Calculated properties

[HISS] MnScF5 [C2/c, no. 15]: largest on-site spin moment = 4.404 μ_B